Simulation summary

1. Sc4AsSb2Bi in P2/m: PET-MAD-S 1.6 (machine-learned potential) volume 25 Å³ per atom
2. ordered MoS0.75Se0.25Te in P3m1, No. 156, +3% biaxial strain in the (0001) plane, other dimensions held: r2SCAN+rVV10 mean in-plane stress, positive in tension 5.474 GPa
3. Ba2F2HgSe2 in P-4m2, No. 115: SevenNet-0+D3(BJ) (machine-learned potential) bulk modulus 44 GPa
4. Ca2WTiO6 in C2/m: r2SCAN+rVV10 density of states within about 0.2 eV of the Fermi level 0.338 states/eV per atom